Calculated properties

formula	symmetry	theory	remark	highest zone-center phonon [cm⁻¹]
Hg4Cd3Se2Te5	R3m	PET-OMat-S (machine-learned potential)	without LO-TO splitting	168